F substituting for Ru in an off-center position in Ru-Al compound Ru$_{2}$Al$_{3}$ (No. 139) was studied in PBEsol (remark: not checked against measurements), where its formation energy relative to that of F's most stable site (extreme Ru-rich limit, where a native defect costs no energy) equals 0.28 eV, its formation energy relative to that of F's most stable site (extreme Al-rich limit, where a native defect costs no energy) equals 0.00 eV and its formation energy relative to that of F's most stable site (chemical potentials midway between their two extremes) equals 0.00 eV.

Within r2SCAN, fluorine in an interstitial position in Al-Sc compound Al$_{3}$Sc (No. 221) (remark: not checked against measurements) is found to have a formation energy relative to that of F's most stable site (extreme Al-rich limit, where a native defect costs no energy) of 0.91 eV, a formation energy relative to that of F's most stable site (extreme Sc-rich limit, where a native defect costs no energy) of 0.42 eV and a formation energy relative to that of F's most stable site (chemical potentials midway between their two extremes) of 0.00 eV.

Within PBEsol, off-center F on Ti's site in TiSi2 (Fddd) (with a the shortest axis and c the longest) (remark: not checked against measurements) is found to have a formation energy relative to that of F's most stable site (extreme Ti-rich limit, where a native defect costs no energy) of 3.49 eV, a formation energy relative to that of F's most stable site (extreme Si-rich limit, where a native defect costs no energy) of 0.00 eV and a formation energy relative to that of F's most stable site (chemical potentials midway between their two extremes) of 0.84 eV.

F substituting for V in an off-center position in vanadium silicide (VSi$_{2}$) (No. 180) was studied in r2SCAN (remark: not checked against measurements), where its formation energy relative to that of F's most stable site (extreme V-rich limit, where a native defect costs no energy) equals 2.43 eV, its formation energy relative to that of F's most stable site (extreme Si-rich limit, where a native defect costs no energy) equals 0.00 eV and its formation energy relative to that of F's most stable site (chemical potentials midway between their two extremes) equals 0.00 eV.